DFT results

When NaLiAg2Te2 (Pmc2_1) is calculated with r²SCAN+rVV10, the volume is 23.6 A^3/atom.